Relaxed structures from a DFT study of these cases, among others:
- a bilayer of SnSSe (S-Sn-Se from the bottom) on ZrSe2 in AbC AcB stacking; sites lettered from the bottom, anions in capitals, strained to a common lattice
- a bilayer of SnSSe (S-Sn-Se from the bottom) on ZrSe2 in AbC BaC stacking; sites lettered from the bottom, anions in capitals, strained to a common lattice
- a bilayer of SnSSe (S-Sn-Se from the bottom) on ZrSe2 midway between AbC AcB and AbC BaC stacking; sites lettered from the bottom, anions in capitals, strained to a common lattice
- a bilayer of SnSSe (S-Sn-Se from the bottom) on ZrSe2 in AbC CbA stacking; sites lettered from the bottom, anions in capitals, strained to a common lattice
- a bilayer of SnSSe (S-Sn-Se from the bottom) on ZrSe2 sliding from AbC AcB to AbC BaC stacking; sites lettered from the bottom, anions in capitals, strained to a common lattice
- a bilayer of SnSSe (S-Sn-Se from the bottom) on ZrSe2 with its upper layer shifted 1/6 of the cell's long diagonal from AbC CbA stacking; sites lettered from the bottom, anions in capitals, strained to a common lattice
- a bilayer of SnSSe (S-Sn-Se from the bottom) on ZrSe2 with its upper layer shifted 5/12 of the cell's long diagonal from AbC CbA stacking; sites lettered from the bottom, anions in capitals, strained to a common lattice
- a bilayer of SnSSe (S-Sn-Se from the bottom) on ZrSe2 with its upper layer shifted 7/12 of the cell's long diagonal from AbC CbA stacking; sites lettered from the bottom, anions in capitals, strained to a common lattice

They can include metastable forms, forms that only their symmetry keeps from distorting, and reference structures, such as a clean host or a free molecule. Many lattices were held, and may come from another functional.

A free-standing sheet (1 S, 3 Se, 1 Sn and 1 Zr atoms), relaxed in r2SCAN+rVV10:
6
Lattice="3.2585 -1.8813 0 3.2585 1.8813 0 0 0 24" pbc="T T F"
Se 0 0 7.043
Zr 2.172 0 8.624
Se 4.345 0 10.205
S 4.345 0 13.927
Sn 2.172 0 15.367
Se 0 0 16.958

A free-standing sheet (1 S, 3 Se, 1 Sn and 1 Zr atoms), relaxed in r2SCAN+rVV10 with the layers' lateral shift held:
6
Lattice="3.2585 -1.8813 0 3.2585 1.8813 0 0 0 24" pbc="T T F"
Se 0 0 7.185
Zr 2.176 0 8.766
Se 4.341 0 10.347
S 5.439 0 13.785
Sn 3.255 0 15.225
Se 1.081 0 16.816

A free-standing sheet (1 S, 3 Se, 1 Sn and 1 Zr atoms), relaxed in r2SCAN+rVV10:
6
Lattice="3.2585 -1.8813 0 3.2585 1.8813 0 0 0 24" pbc="T T F"
Se 0 0 7.376
Zr 2.172 0 8.958
Se 4.345 0 10.539
S 0 0 13.594
Sn 4.345 0 15.033
Se 2.172 0 16.623

A free-standing sheet (1 S, 3 Se, 1 Sn and 1 Zr atoms), relaxed in r2SCAN+rVV10 with the layers' lateral shift held:
6
Lattice="3.2585 -1.8813 0 3.2585 1.8813 0 0 0 24" pbc="T T F"
Se 6.516 0 7.343
Zr 2.172 0 8.924
Se 4.346 0 10.505
S 0.542 0 13.628
Sn 4.888 0 15.067
Se 2.716 0 16.657

A free-standing sheet (1 S, 3 Se, 1 Sn and 1 Zr atoms), relaxed in r2SCAN+rVV10 with the layers' lateral shift held:
6
Lattice="3.2585 -1.8813 0 3.2585 1.8813 0 0 0 24" pbc="T T F"
Se -0.001 0 7.308
Zr 2.173 0 8.889
Se 4.345 0 10.471
S 1.09 0 13.662
Sn 5.43 0 15.102
Se 3.255 0 16.693

A free-standing sheet (1 S, 3 Se, 1 Sn and 1 Zr atoms), relaxed in r2SCAN+rVV10 with the layers' lateral shift held:
6
Lattice="3.2585 -1.8813 0 3.2585 1.8813 0 0 0 24" pbc="T T F"
Se 0 0 7.32
Zr 2.174 0 8.901
Se 4.343 0 10.483
S 1.636 0 13.65
Sn 5.972 0 15.089
Se 3.797 0 16.68

A free-standing sheet (1 S, 3 Se, 1 Sn and 1 Zr atoms), relaxed in r2SCAN+rVV10:
6
Lattice="3.2585 -1.8813 0 3.2585 1.8813 0 0 0 24" pbc="T T F"
Se 0 0 7.345
Zr 2.172 0 8.926
Se 4.345 0 10.508
S 2.172 0 13.625
Sn 0 0 15.065
Se 4.345 0 16.655

A free-standing sheet (1 S, 3 Se, 1 Sn and 1 Zr atoms), relaxed in r2SCAN+rVV10 with the layers' lateral shift held:
6
Lattice="3.2585 -1.8813 0 3.2585 1.8813 0 0 0 24" pbc="T T F"
Se 0 0 7.18
Zr 2.168 0 8.761
Se 4.349 0 10.342
S 3.248 0 13.79
Sn 1.09 0 15.23
Se 5.437 0 16.821

A free-standing sheet (1 S, 3 Se, 1 Sn and 1 Zr atoms), relaxed in rev-vdW-DF2:
6
Lattice="3.259 -1.8816 0 3.259 1.8816 0 0 0 24" pbc="T T F"
Se 0 0 7.062
Zr 2.173 0 8.656
Se 4.345 0 10.248
S 4.345 0 13.847
Sn 2.173 0 15.317
Se 0 0 16.939

A free-standing sheet (1 S, 3 Se, 1 Sn and 1 Zr atoms), relaxed in rev-vdW-DF2 with the layers' lateral shift held:
6
Lattice="3.259 -1.8816 0 3.259 1.8816 0 0 0 24" pbc="T T F"
Se 0 0 7.197
Zr 2.177 0 8.791
Se 4.341 0 10.384
S 5.442 0 13.712
Sn 3.255 0 15.181
Se 1.08 0 16.804

A free-standing sheet (1 S, 3 Se, 1 Sn and 1 Zr atoms), relaxed in rev-vdW-DF2:
6
Lattice="3.259 -1.8816 0 3.259 1.8816 0 0 0 24" pbc="T T F"
Se 0 0 7.39
Zr 2.173 0 8.984
Se 4.345 0 10.578
S 0 0 13.52
Sn 4.345 0 14.989
Se 2.173 0 16.609

A free-standing sheet (1 S, 3 Se, 1 Sn and 1 Zr atoms), relaxed in rev-vdW-DF2 with the layers' lateral shift held:
6
Lattice="3.259 -1.8816 0 3.259 1.8816 0 0 0 24" pbc="T T F"
Se 6.517 0 7.354
Zr 2.173 0 8.949
Se 4.347 0 10.542
S 0.542 0 13.555
Sn 4.889 0 15.024
Se 2.716 0 16.645

A free-standing sheet (1 S, 3 Se, 1 Sn and 1 Zr atoms), relaxed in rev-vdW-DF2 with the layers' lateral shift held:
6
Lattice="3.259 -1.8816 0 3.259 1.8816 0 0 0 24" pbc="T T F"
Se 6.517 0 7.323
Zr 2.175 0 8.916
Se 4.344 0 10.51
S 1.092 0 13.587
Sn 5.43 0 15.056
Se 3.255 0 16.678

A free-standing sheet (1 S, 3 Se, 1 Sn and 1 Zr atoms), relaxed in rev-vdW-DF2 with the layers' lateral shift held:
6
Lattice="3.259 -1.8816 0 3.259 1.8816 0 0 0 24" pbc="T T F"
Se 6.517 0 7.336
Zr 2.177 0 8.929
Se 4.342 0 10.524
S 1.638 0 13.573
Sn 5.972 0 15.042
Se 3.797 0 16.664

A free-standing sheet (1 S, 3 Se, 1 Sn and 1 Zr atoms), relaxed in rev-vdW-DF2:
6
Lattice="3.259 -1.8816 0 3.259 1.8816 0 0 0 24" pbc="T T F"
Se 0 0 7.357
Zr 2.173 0 8.95
Se 4.345 0 10.545
S 2.173 0 13.552
Sn 0 0 15.021
Se 4.345 0 16.643

A free-standing sheet (1 S, 3 Se, 1 Sn and 1 Zr atoms), relaxed in rev-vdW-DF2 with the layers' lateral shift held:
6
Lattice="3.259 -1.8816 0 3.259 1.8816 0 0 0 24" pbc="T T F"
Se 0.001 0 7.195
Zr 2.165 0 8.788
Se 4.351 0 10.381
S 3.245 0 13.714
Sn 1.091 0 15.184
Se 5.441 0 16.807

A free-standing sheet (1 S, 3 Se, 1 Sn and 1 Zr atoms), relaxed in optB86b-vdW:
6
Lattice="3.2535 -1.8784 0 3.2535 1.8784 0 0 0 24" pbc="T T F"
Se 0 0 7.059
Zr 2.169 0 8.655
Se 4.338 0 10.25
S 4.338 0 13.85
Sn 2.169 0 15.32
Se 0 0 16.943

A free-standing sheet (1 S, 3 Se, 1 Sn and 1 Zr atoms), relaxed in optB86b-vdW with the layers' lateral shift held:
6
Lattice="3.2535 -1.8784 0 3.2535 1.8784 0 0 0 24" pbc="T T F"
Se 0 0 7.192
Zr 2.173 0 8.789
Se 4.334 0 10.384
S 5.433 0 13.717
Sn 3.25 0 15.186
Se 1.078 0 16.809

A free-standing sheet (1 S, 3 Se, 1 Sn and 1 Zr atoms), relaxed in optB86b-vdW:
6
Lattice="3.2535 -1.8784 0 3.2535 1.8784 0 0 0 24" pbc="T T F"
Se 0 0 7.382
Zr 2.169 0 8.98
Se 4.338 0 10.576
S 0 0 13.527
Sn 4.338 0 14.995
Se 2.169 0 16.617

A free-standing sheet (1 S, 3 Se, 1 Sn and 1 Zr atoms), relaxed in optB86b-vdW with the layers' lateral shift held:
6
Lattice="3.2535 -1.8784 0 3.2535 1.8784 0 0 0 24" pbc="T T F"
Se 6.506 0 7.348
Zr 2.169 0 8.945
Se 4.339 0 10.541
S 0.541 0 13.561
Sn 4.881 0 15.03
Se 2.711 0 16.652

A free-standing sheet (1 S, 3 Se, 1 Sn and 1 Zr atoms), relaxed in optB86b-vdW with the layers' lateral shift held:
6
Lattice="3.2535 -1.8784 0 3.2535 1.8784 0 0 0 24" pbc="T T F"
Se 6.506 0 7.315
Zr 2.171 0 8.911
Se 4.337 0 10.508
S 1.09 0 13.594
Sn 5.421 0 15.063
Se 3.25 0 16.685

A free-standing sheet (1 S, 3 Se, 1 Sn and 1 Zr atoms), relaxed in optB86b-vdW with the layers' lateral shift held:
6
Lattice="3.2535 -1.8784 0 3.2535 1.8784 0 0 0 24" pbc="T T F"
Se 6.506 0 7.329
Zr 2.172 0 8.924
Se 4.335 0 10.522
S 1.635 0 13.58
Sn 5.962 0 15.049
Se 3.79 0 16.672

A free-standing sheet (1 S, 3 Se, 1 Sn and 1 Zr atoms), relaxed in optB86b-vdW:
6
Lattice="3.2535 -1.8784 0 3.2535 1.8784 0 0 0 24" pbc="T T F"
Se 0 0 7.351
Zr 2.169 0 8.946
Se 4.338 0 10.544
S 2.169 0 13.559
Sn 0 0 15.028
Se 4.338 0 16.65

A free-standing sheet (1 S, 3 Se, 1 Sn and 1 Zr atoms), relaxed in optB86b-vdW with the layers' lateral shift held:
6
Lattice="3.2535 -1.8784 0 3.2535 1.8784 0 0 0 24" pbc="T T F"
Se 0.001 0 7.19
Zr 2.162 0 8.786
Se 4.344 0 10.381
S 3.24 0 13.719
Sn 1.089 0 15.189
Se 5.431 0 16.811

A free-standing sheet (1 S, 3 Se, 1 Sn and 1 Zr atoms), relaxed in LDA:
6
Lattice="3.2064 -1.8512 0 3.2064 1.8512 0 0 0 24" pbc="T T F"
Se 0 0 7.149
Zr 2.138 0 8.729
Se 4.275 0 10.307
S 4.275 0 13.797
Sn 2.138 0 15.251
Se 0 0 16.852

A free-standing sheet (1 S, 3 Se, 1 Sn and 1 Zr atoms), relaxed in LDA with the layers' lateral shift held:
6
Lattice="3.2064 -1.8512 0 3.2064 1.8512 0 0 0 24" pbc="T T F"
Se -0.001 0 7.291
Zr 2.141 0 8.87
Se 4.273 0 10.449
S 5.352 0 13.655
Sn 3.203 0 15.11
Se 1.064 0 16.71

A free-standing sheet (1 S, 3 Se, 1 Sn and 1 Zr atoms), relaxed in LDA:
6
Lattice="3.2064 -1.8512 0 3.2064 1.8512 0 0 0 24" pbc="T T F"
Se 0 0 7.502
Zr 2.138 0 9.081
Se 4.275 0 10.662
S 0 0 13.444
Sn 4.275 0 14.899
Se 2.138 0 16.497

A free-standing sheet (1 S, 3 Se, 1 Sn and 1 Zr atoms), relaxed in LDA with the layers' lateral shift held:
6
Lattice="3.2064 -1.8512 0 3.2064 1.8512 0 0 0 24" pbc="T T F"
Se 6.412 0 7.464
Zr 2.138 0 9.044
Se 4.276 0 10.625
S 0.535 0 13.481
Sn 4.81 0 14.936
Se 2.671 0 16.535

A free-standing sheet (1 S, 3 Se, 1 Sn and 1 Zr atoms), relaxed in LDA with the layers' lateral shift held:
6
Lattice="3.2064 -1.8512 0 3.2064 1.8512 0 0 0 24" pbc="T T F"
Se 6.411 0 7.427
Zr 2.141 0 9.006
Se 4.273 0 10.587
S 1.075 0 13.518
Sn 5.343 0 14.973
Se 3.202 0 16.573

A free-standing sheet (1 S, 3 Se, 1 Sn and 1 Zr atoms), relaxed in LDA with the layers' lateral shift held:
6
Lattice="3.2064 -1.8512 0 3.2064 1.8512 0 0 0 24" pbc="T T F"
Se 6.411 0 7.436
Zr 2.142 0 9.013
Se 4.272 0 10.596
S 1.611 0 13.51
Sn 5.876 0 14.965
Se 3.735 0 16.565

A free-standing sheet (1 S, 3 Se, 1 Sn and 1 Zr atoms), relaxed in LDA:
6
Lattice="3.2064 -1.8512 0 3.2064 1.8512 0 0 0 24" pbc="T T F"
Se 0 0 7.457
Zr 2.138 0 9.033
Se 4.275 0 10.617
S 2.138 0 13.49
Sn 0 0 14.944
Se 4.275 0 16.545

A free-standing sheet (1 S, 3 Se, 1 Sn and 1 Zr atoms), relaxed in LDA with the layers' lateral shift held:
6
Lattice="3.2064 -1.8512 0 3.2064 1.8512 0 0 0 24" pbc="T T F"
Se 0.001 0 7.285
Zr 2.133 0 8.864
Se 4.279 0 10.443
S 3.194 0 13.661
Sn 1.073 0 15.116
Se 5.352 0 16.716

A free-standing sheet (1 S, 3 Se, 1 Sn and 1 Zr atoms), relaxed in r2SCAN+rVV10 with the layers' lateral shift held:
6
Lattice="3.2585 -1.8813 0 3.2585 1.8813 0 0 0 24" pbc="T T F"
Se 3.258 1.88 7.255
Zr 2.173 -0.003 8.836
Se 4.344 0.004 10.417
S 1.089 0.46 13.715
Sn 5.43 0.474 15.155
Se 3.257 0.477 16.746
